DFT results

* Zr2Mo2InTe8 (zirconium molybdenum indium telluride) [Imm2, orthorhombic], +0.5% biaxial strain in the (001) plane: PBEsol total magnetic moment per atom 0.00 μB/atom
* CoCu2 [Fm-3m]: WC total magnetic moment per atom 0.52 μB/atom
* V3MoO6 (vanadium molybdenum oxide) [R3, rhombohedral], on the lattice of Nb3MoO6: r2SCAN+rVV10 (remark: doubtful) total magnetic moment per atom 0.31 μB/atom
* D022 Mn3Ga: PBE total magnetic moment per atom 0.43 μB/atom [expt.: saturation moment per atom = 0.1 μB (D0_22)]
* IrCo2Ni [P4/mmm]: WC (remark: not the ground state) total magnetic moment per atom 1.00 μB/atom
* Fe4CoPt3 [I4/mmm], +2.4% biaxial strain in the (001) plane: LDA total magnetic moment per atom 1.73 μB/atom
* Ta-Ni compound TaNi3 [I4/mmm, tetragonal], on the lattice of TaPd3: LDA total magnetic moment per atom 0.00 μB/atom
* Ca-V-Pd compound CaVPd [Pbcm, orthorhombic]: PBE total magnetic moment per atom 0.00 μB/atom
* NaFeNb2O6 (sodium iron niobium oxide) [P4/mmm, tetragonal], at 2.5 GPa: PBE total magnetic moment per atom 0.32 μB/atom
* La2CdMnO6 [R-3]: r2SCAN total magnetic moment per atom 0.30 μB/atom
* CuAu-type NiPt: r2SCAN total magnetic moment per atom 0.62 μB/atom [expt.: NiPt (disordered, Fm-3m): saturation moment per atom = 0.25 μB (disordered, vibrating sample magnetometer)]
* Fe1 Li1 O7 P2 [P21, monoclinic], +1.5% biaxial strain in the (001) plane: PBEsol total magnetic moment per atom 0.45 μB/atom